Formula	System	Functional	Remark	Result
Cu (111), bare	reaction Ru(EtCp)2 → C14H17Ru* + H* (by C-H scission; Ru(EtCp)2 = bis(ethylcyclopentadienyl)ruthenium) at a full inhibitor layer of octylphosphonic acid (bound by OctPO3H2 → PC8H18O3* + ½ H2; 5.4 per nm²), 1.48 nm² supercell, gas pressure 10 Pa	transition-state theory on r2SCAN+rVV10	not checked against measurements; a surface atom is drawn up, over an unknown barrier; from a constrained structure, not a true saddle; the final products' energy is unknown; the inhibitors move aside, over an unknown barrier; with estimated vibrations	log10 of the net turnover frequency in s⁻¹ at 150 °C, neglecting competing reactions -74.9; log10 of the net turnover frequency in s⁻¹ at 250 °C, neglecting competing reactions -60.7; log10 of the net turnover frequency in s⁻¹ at 350 °C, neglecting competing reactions -51.0
non-crystalline HfO2 with 6.7 surface OH groups per square nanometer	reaction Hf(NMe2)4 → HfC8H24N4(H)* (in which the surface's O-H bond parts, with what it took from the surface in brackets; Hf(NMe2)4 = tetrakis(dimethylamido)hafnium) at a full inhibitor layer of butyl(dimethylamino)dimethylsilane (bound by SiMe2(nBu)(NMe2) + H* → SiC6H15* + C2H7N; 2.5 per nm²), less one molecule per cell,, 1.19 nm² supercell, gas pressure 10 Pa	transition-state theory on rev-vdW-DF2//r2SCAN+rVV10	not checked against measurements; one patch of a glass that a learned potential made; the product can fall back, so it assumes a further step that takes 1 s; with estimated vibrations	log10 of the net turnover frequency in s⁻¹ at 150 °C, neglecting competing reactions -7.0; log10 of the net turnover frequency in s⁻¹ at 250 °C, neglecting competing reactions -9.6; log10 of the net turnover frequency in s⁻¹ at 350 °C, neglecting competing reactions -11.4
amorphous SiO2 with 4.1 OH per nm², carrying the product of O-H* + Ru(cymene)(chd) → O-Ru(cymene)(chd·H)*	reaction Ru(cymene)(chd·H)* + H2 → RuH(cymene)(chd·H)* + H* (with that H on an atom that held the fragment), 1.45 nm² cell, gas at 10 Pa	transition-state theory on optB88-vdW//r2SCAN+rVV10	not checked against measurements; a by-product's leaving isn't counted; a lower path may exist; a product has no bond to the surface, and might desorb; one patch of a glass that a learned potential made; other bonds change too; the precursor's own reaction is doubtful; the product can fall back, so it assumes a further step that takes 1 s; the slab has a lower form	log10 of the net turnover frequency in s⁻¹ at 150 °C, neglecting competing reactions -9.3; log10 of the net turnover frequency in s⁻¹ at 250 °C, neglecting competing reactions -7.0; log10 of the net turnover frequency in s⁻¹ at 350 °C, neglecting competing reactions -6.8; log10 of the net turnover frequency in s⁻¹ at 450 °C, neglecting competing reactions -7.3
W (110), bare	reaction MoO2Br2 → MoO2Br2* (between the inhibitors) at a full inhibitor layer of butanethiol (bound by BuSH → C4H9S* + ½ H2; 6.1 per nm²), less one molecule per cell,, 1.48 nm² supercell, gas pressure 10 Pa	transition-state theory on optB88-vdW//r2SCAN+rVV10	not checked against measurements; from a constrained structure, not a true saddle; other bonds change too; the adsorbed precursor is ionized, so this holds only at about one per cell; the inhibitors move aside, over an unknown barrier; the reference layer relaxed to a lower form; the top may be a constrained point on the way into the layer; with estimated vibrations	log10 of the net turnover frequency in s⁻¹ at 250 °C, neglecting competing reactions 1.7; log10 of the net turnover frequency in s⁻¹ at 400 °C, neglecting competing reactions 1.1; log10 of the net turnover frequency in s⁻¹ at 550 °C, neglecting competing reactions 0.7
(0001) surface of β-Si3N4 bearing 6.0 Si-H bonds and 6.0 NH groups per square nanometer	reaction Si-H* + Ru(dmbd)(CO)3 → Si-Ru(CO)3(dmbd·H)* (Ru(dmbd)(CO)3 = tricarbonyl(2,3-dimethylbutadiene)ruthenium), 1.50 nm² supercell, gas pressure 10 Pa	transition-state theory on optB88-vdW//r2SCAN+rVV10	r2SCAN+rVV10 missed its lab check on sticking probabilities; the product can fall back, so it assumes a further step that takes 1 s; with estimated vibrations	log10 of the net turnover frequency in s⁻¹ at 150 °C, neglecting competing reactions -20.2; log10 of the net turnover frequency in s⁻¹ at 250 °C, neglecting competing reactions -19.0; log10 of the net turnover frequency in s⁻¹ at 350 °C, neglecting competing reactions -18.2; log10 of the net turnover frequency in s⁻¹ at 450 °C, neglecting competing reactions -17.6
bare TiN(100)	reaction WOCl4 → WOCl3* + Cl* at a full inhibitor layer of butanethiol (bound by BuSH → C4H9S* + ½ H2; 5.6 per nm²), less one molecule per cell,, 1.78 nm² cell, gas at 10 Pa	transition-state theory on r2SCAN+rVV10	not checked against measurements; a product has no bond to the surface, and might desorb; other bonds change too; the adsorbed precursor is ionized, so this holds only at about one per cell; the inhibitors move aside, over an unknown barrier; the product can fall back, so it assumes a further step that takes 1 s; the reference layer relaxed to a lower form; the top may be a constrained point on the way into the layer; with estimated vibrations	log10 of the net turnover frequency in s⁻¹ at 250 °C, neglecting competing reactions -8.2; log10 of the net turnover frequency in s⁻¹ at 400 °C, neglecting competing reactions -9.5; log10 of the net turnover frequency in s⁻¹ at 550 °C, neglecting competing reactions -10.4
Ru (0001), bare	reaction [C6H6N]* + Al(iBu)3 → iBu* + [C6H6N]Al(iBu)2* (Al(iBu)3 = triisobutylaluminium) at a full inhibitor layer of aniline (bound by aniline → C6H6N* + ½ H2; 1.9 per nm²), 1.57 nm² supercell, gas pressure 10 Pa	transition-state theory on rev-vdW-DF2//r2SCAN+rVV10	not checked against measurements; a higher saddle may lie on the way; an unconfirmed saddle; the product can fall back, so it assumes a further step that takes 1 s; with estimated vibrations	log10 of the net turnover frequency in s⁻¹ at 150 °C, neglecting competing reactions -6.9; log10 of the net turnover frequency in s⁻¹ at 250 °C, neglecting competing reactions -5.6; log10 of the net turnover frequency in s⁻¹ at 350 °C, neglecting competing reactions -5.5